First-principles data

O at the Ir(111)/Ti(0001) coincidence interface, 1 solute per 1.02 nm², 16:13 surface unit cell match, twist angle 13.9°, Ti strain 2.7% and 2.7% by r²SCAN (remark: not checked against measurements; an idealized interface, with no sites tried inside the Ti; the interface's composition is only metastable; a lower structure may exist; a lower, rearranged form isn't counted; the conductor would break within itself first) → free-surface segregation energy of a solute from a substitutional site in bulk Ir to the Ir fracture surface (negative if bound) -3.76 eV
silyl-transfer reaction CuCl + Si2Cl6 → Cu(SiCl3) + SiCl4 in the gas phase by transition-state theory with Eckart tunneling on PW6B95-D3(BJ)//ωB97X-D3(BJ) (remark: not checked against measurements; overstated, as the saddle lies below the reactants) → log10 of the high-pressure-limit rate constant (cm³ molecule⁻¹ s⁻¹) at 100 °C -12.8, log10 of the high-pressure-limit rate constant (cm³ molecule⁻¹ s⁻¹) at 200 °C -13.1, log10 of the high-pressure-limit rate constant (cm³ molecule⁻¹ s⁻¹) at 300 °C -13.2, log10 of the high-pressure-limit rate constant (cm³ molecule⁻¹ s⁻¹) at 400 °C -13.3
ZrHfO4 [P-1, triclinic], point defect Mg_Hf, ordered alloy by HSE06 (remark: this charge state isn't settled) → Mg–O nearest-neighbour bond length for charge +2 1.99 Å, distance of the Mg atom from the lattice site, charge +2 0.35 Å, Mg–O nearest-neighbour bond length for charge +1 2.03 Å, distance of the Mg atom from the lattice site, charge +1 0.44 Å, Mg–O nearest-neighbour bond length for charge 0 2.04 Å, distance of the Mg atom from the lattice site, charge 0 0.24 Å
the reaction CH2NH2* → CHNH2* + H* on Si-terminated C54-TiSi2(111) by harmonic transition-state theory on RPBE//rev-vdW-DF2 → 200 °C forward rate constant, log10(k/s⁻¹) 1.5, 300 °C forward rate constant, log10(k/s⁻¹) 3.5, 400 °C forward rate constant, log10(k/s⁻¹) 4.9, log10 k_b (s⁻¹ per site, unit coverages) at 300 °C 6.8
amorphous In-Zn oxide (In:Zn = 5:1), In atom (bonded to 5 O; 3.69 Å from the defect) at an O vacancy holding one H (charge +1; as H on metal; the missing O was bonded to 3 In and 1 Zn; nearest metals In at 2.0 Å, Zn at 2.5 Å, In at 2.6 Å, In at 2.8 Å and In at 3.0 Å) by HSE06 on r2SCAN geometries (remark: such values missed their lab check, which had only other elements; a learned potential made the glass) → ¹¹⁵In nuclear quadrupole coupling constant (C_Q) 165 MHz
molybdenite (MoS2) [P63/mmc, hexagonal], point defect Si_S by G0W0@r2SCAN + r2SCAN+rVV10 relaxation energies (remark: not converged with the cell's size; not checked against measurements) → (-/2-) level relative to the valence band maximum 1.16 eV
CH3CNHCH2* → CH3CNHCH* + H* on Ru(0001) by rev-vdW-DF2 → C-H bond length in the transition state (breaking bond) 1.57 Å, magnitude of the TS imaginary frequency with the slab atoms held fixed 812 cm-1, net Bader charge of the adsorbate at the transition state -0.29 e, E_ZPE(TS) − E_ZPE(IS) -0.12 eV
clean NiAl(110) surface, surface Al atom (bonded to 6 Ni and 2 Al, and to N of the adsorbate; 0.2 Å above the adsorbate-free surface's top heavy atom) beside intact adsorbed HNEtMe, at a coverage of 1.08/nm² by RPBE ΔSCF on r2SCAN+rVV10 geometries (remark: its lab check passed, but had no case like this; its calibration, in a metal, may not carry over) → binding energy E_b of the aluminum 2p3/2 level with respect to the Fermi energy after calibration to one experimental line 72.77 eV
β-Si3N4(0001) surface with 6.0 NH2 and 6.0 NH groups per nm², O atom (in a molecule with no bond to the surface; bonded to C; accepting an H bond from N) of intact adsorbed HCOOH, at a coverage of 0.67/nm² by HSE06 ΔSCF on r2SCAN+rVV10 geometries (remark: its lab check passed, but had no case like this) → O 1s binding energy (referenced to the vacuum level of the adsorbate-free surface, calibrated to one measured line) 536.26 eV
clean GaN(10-10) surface, C atom (in C2H5O; bonded to 2 H, O and C) of reacted EtOH (split into C2H5O (on Ga) and H (on N)), at a coverage of 1.01/nm² by r2SCAN ΔSCF on r2SCAN+rVV10 geometries (remark: its lab check passed, but had no case like this; other products may be lower) → C 1s binding energy (referenced to the vacuum level of the adsorbate-free surface, calibrated to one measured line) 290.54 eV
Si3N4 with an overlayer of SiO2, O atom (bonded to 2 Si at 1.62 Å with an angle of 124°; 5.5 Å into the amorphous SiO2 from the interface) in a stack by HSE06 ΔSCF (remark: atoms' shifts narrowly missed their lab check; one small model of the interface) → O 1s binding energy shift relative to the average inside the amorphous SiO2 0.04 eV
gas-phase reaction HfCp(NMe2)3 + NH3 → HfCp(NH2)(NMe2)2 + HNMe2 by ωB97M-V//PBE0-D3(BJ) (remark: not checked against measurements) → reaction enthalpy at 298 K -0.9 kJ mol⁻¹, Gibbs free energy change of the reaction at 298 K and 1 bar -8 kJ mol⁻¹, Gibbs free energy change of the reaction at 500 K and 1 bar -15 kJ mol⁻¹, Gibbs free energy change of the reaction at 700 K and 1 bar -22 kJ mol⁻¹
hydroxylated monoclinic ZrO2(-111), with 4.5 bridging OH per nm², reaction O-H* + Ru(dmpd)2 → O-Ru(dmpd)* + Hdmpd (Ru(dmpd)2 = bis(2,4-dimethylpentadienyl)ruthenium), 1.33 nm² cell by HSE06-D3(BJ)//r2SCAN+rVV10 (remark: not checked against measurements) → energy of the adsorbed products relative to the separated reactants -0.67 eV, energy of the separated products relative to the separated reactants 0.67 eV, ΔE, separated reactants → separated products, annealed surface -0.08 eV, desorption energy of the gaseous by-product 1.34 eV
gas-phase dissociative electron attachment e⁻ + C2H3F → CHF=CH + H⁻, parent molecule: fluoroethylene by B2GP-PLYP-D3(BJ)//ωB97X-D3(BJ) (remark: not checked against measurements) → 0 K thermochemical limit for the reaction 4.34 eV
Al on Ru's site in a stack of amorphous SiO2 between Ru(0001) electrodes with 1.1 more O per nm², in the electrode's outer plane at interface 1, at a site bonded to 1 O + 9 Ru, 10.5×10¹³ per cm² by LAK (remark: one site in one model; not checked against measurements) → formation energy at the electrode's Fermi level, against fcc Al and hcp Ru -1.55 eV
Hf0.5Zr0.5O2:Sm (Pca2₁, 6.25% cation-site substitution, 1.56% of O sites vacant for charge balance), relaxed lattice parameters and positions (zero stress), one Hf15Zr15Sm2O63 SQS, no configurational averaging by r²SCAN → orientationally averaged static dielectric constant, clamped cell 24.0, low-frequency dielectric constant along [100], the long axis, at constant strain 20.7, static dielectric constant along b at fixed strain 25.4, ε_cc(0) at fixed strain, c being the polar axis 26.0
Si-H cleavage by H2O(l) in Si(OH)3-H, associative pathway in pure water, 3 extra explicit H2O by r2SCAN-D4/SMD//B3LYP-D4 (remark: this method missed its lab check) → effective activation Gibbs energy at 25 °C (maximum rise above the lowest preceding minimum, reactants included) 80.7 kJ mol⁻¹, log10 of the Eyring rate constant per bond (s⁻¹) in pure water at 25 °C -1.3
amorphous InGaZnO4 with 6.9 OH per nm², Br atom (bonded to Ga of the surface; accepting an H bond from O) of reacted HBr (split into Br (on Ga) and H (on O)), coverage 0.86 per nm² by r2SCAN+rVV10 (remark: one small patch, and a learned potential made the glass; the surface is metastable, as it has a lower form; other products may be lower) → adsorbate–surface Br–Ga bond length 2.35 Å, accepted H-bond length (H···acceptor, O donor) 2.47 Å, height relative to the topmost heavy atom of the surface before adsorption 1.2 Å
Al_Hf in an MIM capacitor (monoclinic HfO2(010) dielectric, W(110) electrodes, 5.6 extra O/nm²), in m-HfO2, 3.0 Å from the outermost atomic plane of the electrode at interface 1, coordinated by 6 O, 9.4×10¹³ cm⁻² by GGA-PBEsol (remark: one site in one model; not checked against measurements) → formation energy at the electrode's Fermi level, against fcc Al and hcp Hf 1.81 eV
silyl-transfer reaction TiI4 + SiH4 → Ti(SiH3)I3 + HI in the gas phase by CCSD(T)//ωB97X-D3(BJ) (remark: not checked against measurements) → enthalpy of reaction at 298 K 161.4 kJ mol⁻¹
gas-phase reaction ScCp2(SiMe3) → ScCp2 + SiMe3 by ωB97M-V//PBE0-D3(BJ) (remark: not checked against measurements) → bond dissociation enthalpy at 298 K 221.8 kJ mol⁻¹, Gibbs free energy change of the reaction at 298 K and 1 bar 165 kJ mol⁻¹, Gibbs free energy change of the reaction at 500 K and 1 bar 126 kJ mol⁻¹, Gibbs free energy change of the reaction at 700 K and 1 bar 87 kJ mol⁻¹
the aqueous cleavage of the Ge-S bond of Ge(OH)3-SGeH3 (a cluster model of sulfur-passivated germanium) by OH⁻, 3 further explicit waters, etchant at 1 mol/L, associative path by ωB97M-V/SMD//B3LYP-D4 (remark: this method missed its lab check) → free energy of the pre-reaction complex with respect to the isolated reactants at 25 °C -11.0 kJ mol⁻¹, ΔG of TS1 for Ge-O bond formation at 25 °C with respect to the separate reactants 31.5 kJ mol⁻¹, Gibbs free energy change for forming the intermediate adduct from the separated reactants at 25 °C -6.9 kJ mol⁻¹, ΔG(isolated reactants → transition state 2) for cleavage of the Ge–S bond at 25 °C 1.9 kJ mol⁻¹, free energy of the product complex with respect to the isolated reactants at 25 °C -22.3 kJ mol⁻¹
binding of HF to [Sb(OH)3] in water to give [SbF(OH)2(H2O)] by PBE0-D3(BJ)/SMD//B3LYP-D4 with 12 explicit outer waters (remark: not checked against measurements, and ωB97M-V/SMD's mean absolute error on binding constants is 1.8 log units) → logarithmic equilibrium constant log K at 25 °C 1.9
a-HfO2 with a surface OH coverage of 6.7 per nm², reaction C2H5S* → C2H4 + S* + H* at a full inhibitor layer of ethanethiol (bound by EtSH + OH* → C2H5S* + H2O; 3.3 per nm²), 1.19 nm² of surface per supercell by transition-state theory on rev-vdW-DF2//r2SCAN+rVV10 (remark: r2SCAN+rVV10 missed its lab check on layers' densities and losses; one patch of a glass that a learned potential made; the reference surface relaxed to a lower form; with estimated vibrations) → log10 of the forward rate coefficient in s⁻¹ at 250 °C -4.9
*Ti(C2H5)I3 → *Ti(C2H4)I3 + *H on Al3Ti(110) (Al-terminated) by optB88-vdW//rev-vdW-DF2 (remark: the same calculation in rev-vdW-DF2 missed its lab check; further bonds break past the saddle) → barrier height from the adsorbed reactant to the transition state 0.90 eV
the gas-phase dissociation GeH3(NCO)⁻ → GeH2(NCO)⁻ + H by ωB97M-V//ωB97X-D3(BJ) (remark: not checked against measurements) → fragmentation energy at 0 K 1.08 eV
gaseous ReOBr⁻, doublet, anion of: bromooxorhenium by ωB97X-D3(BJ) → harmonic frequency 1 of 3 (lowest to highest) 21 cm-1, harmonic frequency 2 of 3 (lowest to highest) 220 cm-1, harmonic frequency 3 of 3 (lowest to highest) 1024 cm-1
N2H4 adsorbed on Si0.5Ge0.5(100)-(2×1), with one Cl on each dimer atom, coverage 0.82 per nm², intact by ωB97M-V//r2SCAN+rVV10 (remark: not checked against measurements; one random arrangement of the alloy) → adsorption energy (negative if bound) -0.68 eV
the reaction Sc(CH3CH(CH2)CH3)Cl2* → ScCl2* + CH3CH(CH2)CH3* on Al/Sc-terminated Al3Sc(111) by rev-vdW-DF2 (remark: an earlier saddle may be higher) → Sc-C bond length in the transition state (breaking bond) 3.00 Å, magnitude of the TS imaginary frequency with the slab atoms held fixed 36 cm-1, net Bader charge of the adsorbate at the transition state -0.74 e, E_ZPE(TS) − E_ZPE(IS) -0.01 eV
chlorine-containing 52.2° asymmetric Σ75 boundary with GB planes (3 -4 0) and (2 -11 10) in bcc tungsten, lowest-energy configuration from the search, coverage 2.66 nm⁻² by r²SCAN (remark: the solute changed the boundary's structure) → minimum Cl-W distance 2.36 Å, mean Bader charge on solute Cl -0.74 e, average Voronoi volume per Cl solute atom 18.2 Å3
AlRh [Pm-3m, cubic], freestanding 0.74 nm (100) film, 5 atomic layers thick, Al-terminated top and bottom, current in the [011] direction at 300 K by RPBE on rescaled r2SCAN geometries (remark: not checked against measurements; functionals differ widely on its moments) → ballistic conductance divided by width (G_b/W) 6.48 G₀/nm, Sharvin conductance per unit cross section G_Sh/A 0.665 ×10¹⁵ S/m², area-normalized ballistic conductance relative to bulk 1.59, CRTA conductivity divided by the bulk value at identical τ 0.891, percentage of ballistic conductance from the spin channel that dominates transport 50 %
the reaction CO* → C* + O* on Ir(211) precovered with 3.7 O per nm², 1.09 nm² cell by optB88-vdW//rev-vdW-DF2 (remark: the same calculation in rev-vdW-DF2 missed its lab check on clean surfaces' barriers) → barrier height from the adsorbed reactant to the transition state 2.76 eV, reverse E_a relative to isolated adsorbed products 0.65 eV, transition-state energy relative to the gas-phase reactant 0.73 eV, change in transition-state energy from the clean surface, with both energies relative to the gas 0.96 eV